When Sc<sub>3</sub>InO (Pm-3m) is calculated with r2SCAN+rVV10, the density ρ is 5.11 g/cm³, the decomposition energy ΔE<sub>d</sub> (compound minus competing phases) is -34 meV atom⁻¹, the atomisation energy per atom is 5.28 eV/atom and the electronic density of states at the Fermi level N(E<sub>F</sub>) is 0.64 per eV per atom. Experimentally, MgS (Fm-3m) has a cohesive energy of 185 kcal/mol (six-coordinate structure). Experimentally, MgS (cubic, Fm-3m) has a density of 2.68 g/cm³ (298 K). We ran r2SCAN meta-GGA on magnesium sulfide (F-43m) and found that its density ρ is 2.07 g/cm³, its decomposition energy ΔE<sub>d</sub> (compound minus competing phases) is 29 meV atom⁻¹ and its atomisation energy per atom is 3.97 eV/atom. We ran r2SCAN meta-GGA on Gd<sub>4</sub>SiS<sub>3</sub> (R-3m) and found that its density ρ is 6.79 g/cm³, its decomposition energy ΔE<sub>d</sub> (compound minus competing phases) is 63 meV atom⁻¹, its atomisation energy per atom is 5.60 eV/atom and its electronic density of states at the Fermi level N(E<sub>F</sub>) is 0.29 per eV per atom. We ran rev-vdW-DF2 on NaMgSb (P4/nmm) and found that its density ρ is 3.43 g/cm³ and its decomposition energy ΔE<sub>d</sub> (compound minus competing phases) is -110 meV atom⁻¹. When ZrTeS (P3m1) is calculated with rev-vdW-DF2, the density ρ is 5.27 g/cm³ and the decomposition energy ΔE<sub>d</sub> (compound minus competing phases) is 31 meV atom⁻¹. When Ag₂HgSnSeS₃ (Cm, No. 8) is calculated with r2SCAN+rVV10, the density ρ is 5.90 g/cm³, the decomposition energy ΔE<sub>d</sub> (compound minus competing phases) is 31 meV atom⁻¹ and the atomisation energy per atom is 3.09 eV/atom. When BaCuScSe<sub>3</sub> (Cmcm) is calculated with r2SCAN meta-GGA, the density ρ is 5.53 g/cm³, the decomposition energy ΔE<sub>d</sub> (compound minus competing phases) is -56 meV atom⁻¹ and the atomisation energy per atom is 4.66 eV/atom. Experimentally, GaSI (phase not stated) has a density of 3.74 g/cm³. When GaSI (I4<sub>1</sub>/a) is calculated with r2SCAN+rVV10, the density ρ is 4.13 g/cm³, the decomposition energy ΔE<sub>d</sub> (compound minus competing phases) is -26 meV atom⁻¹ and the atomisation energy per atom is 3.24 eV/atom. We ran r2SCAN+U on Mg<sub>2</sub>VF<sub>6</sub> (P4<sub>2</sub>/mnm) and found that its density ρ is 3.46 g/cm³ and its decomposition energy ΔE<sub>d</sub> (compound minus competing phases) is 4 meV atom⁻¹. We ran r2SCAN+U on Sr<sub>2</sub>MnGe<sub>2</sub>O<sub>7</sub> melilite and found that its density ρ is 4.42 g/cm³ and its decomposition energy ΔE<sub>d</sub> (compound minus competing phases) is -7 meV atom⁻¹. When NbMo (Pm-3m) is calculated with r2SCAN meta-GGA, the density ρ is 9.40 g/cm³, the decomposition energy ΔE<sub>d</sub> (compound minus competing phases) is -2 meV atom⁻¹, the atomisation energy per atom is 6.16 eV/atom and the electronic density of states at the Fermi level N(E<sub>F</sub>) is 0.55 per eV per atom. We ran r2SCAN+rVV10 on potassium hexachlorotantalate(V) (C2/c) and found that its density ρ is 3.46 g/cm³, its decomposition energy ΔE<sub>d</sub> (compound minus competing phases) is -29 meV atom⁻¹ and its atomisation energy per atom is 4.01 eV/atom. When Zn<sub>2</sub>InPN<sub>4</sub> (Pmn2<sub>1</sub>) is calculated with r2SCAN meta-GGA, the density ρ is 6.00 g/cm³, the decomposition energy ΔE<sub>d</sub> (compound minus competing phases) is -24 meV atom⁻¹ and the atomisation energy per atom is 3.93 eV/atom. When Ti<sub>5</sub>ON<sub>4</sub> (Immm) is calculated with r2SCAN meta-GGA, the density ρ is 5.42 g/cm³, the decomposition energy ΔE<sub>d</sub> (compound minus competing phases) is 35 meV atom⁻¹, the atomisation energy per atom is 6.62 eV/atom and the electronic density of states at the Fermi level N(E<sub>F</sub>) is 0.50 per eV per atom. In the lab, Cs2GeF6 (Fm-3m) shows a density of 4.1 g/cm³ (I1_1). We ran r2SCAN meta-GGA on cesium hexafluorogermanate (Fm-3m) and found that its density ρ is 4.15 g/cm³, its decomposition energy ΔE<sub>d</sub> (compound minus competing phases) is -65 meV atom⁻¹ and its atomisation energy per atom is 4.19 eV/atom. When Zr<sub>7</sub>Te (Fm-3m) is calculated with r2SCAN meta-GGA, the density ρ is 7.04 g/cm³, the decomposition energy ΔE<sub>d</sub> (compound minus competing phases) is 108 meV atom⁻¹, the atomisation energy per atom is 5.43 eV/atom and the electronic density of states at the Fermi level N(E<sub>F</sub>) is 0.98 per eV per atom. When copper monofluorophosphate (P-1) is calculated with r2SCAN+U+rVV10, the density ρ is 3.47 g/cm³ and the decomposition energy ΔE<sub>d</sub> (compound minus competing phases) is -3 meV atom⁻¹. We ran r2SCAN meta-GGA on Co3Al3Si4 (Im-3m) and found that its density ρ is 4.73 g/cm³, its decomposition energy ΔE<sub>d</sub> (compound minus competing phases) is 41 meV atom⁻¹, its atomisation energy per atom is 4.71 eV/atom and its electronic density of states at the Fermi level N(E<sub>F</sub>) is 0.27 per eV per atom. When LuPdGa (Pnma) is calculated with r2SCAN+rVV10, the density ρ is 10.58 g/cm³, the decomposition energy ΔE<sub>d</sub> (compound minus competing phases) is -51 meV atom⁻¹, the atomisation energy per atom is 4.95 eV/atom and the electronic density of states at the Fermi level N(E<sub>F</sub>) is 0.49 per eV per atom. We ran r2SCAN meta-GGA on Cu<sub>6</sub>ZnGe (P-6m2) and found that its density ρ is 8.91 g/cm³, its decomposition energy ΔE<sub>d</sub> (compound minus competing phases) is 10 meV atom⁻¹, its atomisation energy per atom is 3.62 eV/atom and its electronic density of states at the Fermi level N(E<sub>F</sub>) is 0.29 per eV per atom. We ran r2SCAN meta-GGA on SrPbO2 (P21/m) and found that its density ρ is 6.59 g/cm³, its decomposition energy ΔE<sub>d</sub> (compound minus competing phases) is 20 meV atom⁻¹ and its atomisation energy per atom is 4.67 eV/atom. When BaCaSn (Pnma) is calculated with r2SCAN+rVV10, the density ρ is 4.37 g/cm³, the decomposition energy ΔE<sub>d</sub> (compound minus competing phases) is -58 meV atom⁻¹ and the atomisation energy per atom is 3.48 eV/atom. We ran r2SCAN meta-GGA on V<sub>2</sub>AlB<sub>6</sub> (P6/mmm) and found that its density ρ is 4.47 g/cm³, its decomposition energy ΔE<sub>d</sub> (compound minus competing phases) is 27 meV atom⁻¹, its atomisation energy per atom is 6.07 eV/atom and its electronic density of states at the Fermi level N(E<sub>F</sub>) is 0.24 per eV per atom. When HfZr4N5 (I4/m) is calculated with r2SCAN meta-GGA, the density ρ is 8.51 g/cm³, the decomposition energy ΔE<sub>d</sub> (compound minus competing phases) is 30 meV atom⁻¹, the atomisation energy per atom is 7.24 eV/atom and the electronic density of states at the Fermi level N(E<sub>F</sub>) is 0.32 per eV per atom. We ran rev-vdW-DF2 on Pr<sub>2</sub>Ga<sub>2</sub>I (P6<sub>3</sub>/mmc) and found that its density ρ is 6.78 g/cm³, its decomposition energy ΔE<sub>d</sub> (compound minus competing phases) is -20 meV atom⁻¹ and its electronic density of states at the Fermi level N(E<sub>F</sub>) is 0.39 per eV per atom. We ran DFT (PBEsol) on LiVAs (P4/nmm) and found that its density ρ is 4.88 g/cm³, its decomposition energy ΔE<sub>d</sub> (compound minus competing phases) is 49 meV atom⁻¹ and its electronic density of states at the Fermi level N(E<sub>F</sub>) is 0.53 per eV per atom. We ran rev-vdW-DF2 on GeSbTe<sub>3</sub> (R3m) and found that its density ρ is 6.38 g/cm³, its decomposition energy ΔE<sub>d</sub> (compound minus competing phases) is 29 meV atom⁻¹ and its electronic density of states at the Fermi level N(E<sub>F</sub>) is 0.60 per eV per atom. We ran r2SCAN meta-GGA on MgMn<sub>6</sub>Sn<sub>6</sub> (P6/mmm) and found that its density ρ is 7.14 g/cm³, its decomposition energy ΔE<sub>d</sub> (compound minus competing phases) is 25 meV atom⁻¹, its atomisation energy per atom is 3.18 eV/atom and its electronic density of states at the Fermi level N(E<sub>F</sub>) is 0.41 per eV per atom. We ran r2SCAN meta-GGA on Ca<sub>3</sub>Ni<sub>4</sub>Si<sub>4</sub> (I-43m) and found that its density ρ is 4.25 g/cm³, its decomposition energy ΔE<sub>d</sub> (compound minus competing phases) is 6 meV atom⁻¹, its atomisation energy per atom is 4.57 eV/atom and its electronic density of states at the Fermi level N(E<sub>F</sub>) is 0.60 per eV per atom. Experimentally, Ca2GeO4 (Pnma) has a density of 3.53 g/cm³ (γ, olivine type). When calcium orthogermanate (Pnma) is calculated with r2SCAN+rVV10, the density ρ is 3.60 g/cm³, the decomposition energy ΔE<sub>d</sub> (compound minus competing phases) is -27 meV atom⁻¹ and the atomisation energy per atom is 5.67 eV/atom. When Pb3Ti2O7 (Cmc21) is calculated with r2SCAN meta-GGA, the density ρ is 8.23 g/cm³, the decomposition energy ΔE<sub>d</sub> (compound minus competing phases) is 44 meV atom⁻¹ and the atomisation energy per atom is 5.43 eV/atom. We ran r2SCAN meta-GGA on SrCd<sub>4</sub>O<sub>5</sub> (I4/m) and found that its density ρ is 7.44 g/cm³, its decomposition energy ΔE<sub>d</sub> (compound minus competing phases) is 6 meV atom⁻¹ and its atomisation energy per atom is 3.63 eV/atom.